Computed values

crystal  case  functional  remark  result
Al(dmap)(CH3) adsorbed on Al-terminated θ-CuAl2(001) precovered with 3.3 dmap per nm²  1.83 nm² cell, dmap: 1-dimethylamino-2-propoxide  RPBE//rev-vdW-DF2  the same calculation in rev-vdW-DF2 missed its lab check on clean surfaces  formation energy (against Al(s), CH4(g), H2O(g), NH3(g) and H2(g)) 7.13 eV
amorphous-phase Y2Si2O7  one Ne atom, most stable site in a single supercell, center 2.5 Å from the nearest unperturbed host atom, shortest guest–host distance d(Ne–O) = 2.56 Å  PBE0-D3(BJ) on r2SCAN+rVV10 geometries  not checked against measurements; a learned potential made the glass  solution energy (from the free gas, negative if bound) 0.20 eV
low-density amorphous SiO2 network  reaction Si-O + H2 → Si-H + H-O of one molecule with one Si-O bond, lowest located in a site search for this bond type  r2SCAN on r2SCAN+rVV10 geometries  the same calculation in r2SCAN+rVV10 missed its lab check on reaction energies; the glass is a bond-switching model  reaction energy (from the free gas and the empty glass, negative if favourable) 0.51 eV
β-Si3N4(0001) with 6.0 NH2 and 6.0 NH per nm²  etch step (*N)2(*NH)Ti(NH2) + HF(g) → (*N)2(*NH)TiF + NH3(g) (HF replacing NH2; Ti in place of the reacting Si atom), 1.50 nm² cell  r2SCAN+rVV10  the saddle covers only a later part of the step  computed gap of the thin slab with its surface states (at the transition state) 2.64 eV
transition state for diffusion of O into the Mo/Si-terminated tetragonal MoSi2(110) surface  9.3 O nm⁻² adsorbed layer with 5 atoms per cell, most weakly bound atom, between its lowest-energy site at depth 0 to 2.15 Å and that at depth 2.15 to 4.3 Å, other atoms of the layer left on the surface  rev-vdW-DF2  the saddle leads to a state with a displaced host atom  vibrational frequency of O in the fixed host (lower of two modes across the path) 445 cm⁻¹; vibrational frequency of O in the fixed host (higher of two modes across the path) 688 cm⁻¹
H at an S vacancy near the interface of hexagonal BN with monolayer MoS2  1.5 Å from interface 1 in monolayer MoS2  r2SCAN+rVV10  one site in one model; includes a wider rearrangement of the stack; the same calculation in HSE06 missed its lab check  transition level above valence band of monolayer MoS2 (+1/0) 0.60 eV; transition level above valence band of monolayer MoS2 (0/-1) 1.24 eV
ScF3(100), fivefold site  reaction Sc(NH2)2* + F* → Sc vacancy + ScF(NH2)2(g) at a top Sc atom (originally bonded to 5 F), 1.62 nm² surface cell  rev-vdW-DF2//r2SCAN+rVV10  not checked against measurements; includes a rearrangement of the surface; the vacancy's form may be peculiar to r2SCAN+rVV10  desorption energy of the etch product 5.41 eV
bare GaAs(110)  F atom (bonded to Ga of the surface; one of 2 alike) of reacted SF6 (split into F3S (with no bond to the surface) and 3 × F (on Ga)), coverage 0.74 per nm²  r2SCAN+rVV10  other products may be lower  bond length F-Ga (to the surface) 1.89 Å; height above the adsorbate-free surface's top heavy atom 1.2 Å
periodic (001) heterostructure of alternating B1-phase MgO and ZnO layers  repeat unit of 2 then 2 cation planes, zero applied stress, space group P4/nmm, axes a ≤ b of the pseudocubic cell  PBEsol on r2SCAN+rVV10 geometries  not checked against measurements  mean Born effective charge of Mg along a 1.98 e; mean Born effective charge of Mg along b 1.98 e; mean Born effective charge of Mg along c 2.20 e; mean Born effective charge of Zn along a 2.38 e; mean Born effective charge of Zn along b 2.38 e; mean Born effective charge of Zn along c 2.12 e
a-InGaZnO4 (cooling rate 3 K/ps)  In atom (bonded to 5 O; to 6 O without the defect; 3.65 Å from the defect) at an O vacancy with one H 2.2 Å away (charge -1; as H on metal; the missing O was bonded to 1 In, 1 Ga and 2 Zn; the metals nearest to the vacant site are Ga at 1.7 Å, Zn at 1.8 Å, Zn at 2.3 Å, In at 2.4 Å and Zn at 2.9 Å)  DFT (r2SCAN)  not checked against measurements; a learned potential made the glass; metals trap two of the electrons, and in HSE06 such forms are almost never as stable as charge +1; without the cell's charged background, about 0.2 eV higher per unit of positive charge; with the core hole its sign may differ  initial-state In 1s binding-energy shift (relative to its element's mean in the defect-free film) 0.29 eV; initial-state In 1s binding-energy shift (relative to the same atom without the defect) -0.08 eV
amorphous In-Zn-O with In:Zn = 1:5  O atom (bonded to 4 Zn at 1.96 to 2.12 Å), undefected host, quenched structure no. 6  r2SCAN with semicore states  such values missed their lab check; a learned potential made the glass  quadrupole coupling C_Q of ¹⁷O 3.66 MHz
clean copper (110) surface  ordered monolayer of the thiol C10H5F17S (R-SH → RS* + ½ H2, R = 1H,1H,2H,2H-perfluorodecyl), 2-molecule cell, 3.72 molecules/nm²  r2SCAN+rVV10 on rev-vdW-DF2 geometries  not checked against measurements; without the metal adatoms that real thiolates bind; a thicker slab binds a little more weakly  reaction energy per molecule (from the uncoated surface and the gas, negative if favourable) -2.49 eV